Computed values

LAK on r2SCAN geometries run on amorphous InGaZnO4, O atom (bonded to 2 In and 1 Ga; 2.74 Å from the defect) at interstitial H (charge +1; as a hydroxyl; nearest metals In at 2.5 Å, Ga at 2.5 Å, Zn at 2.5 Å, In at 2.5 Å and In at 3.0 Å) (remark: such values missed their lab check; a learned potential made the glass; the sign means little, as η is near 1) finished: C_Q(¹⁷O) = -3.40 MHz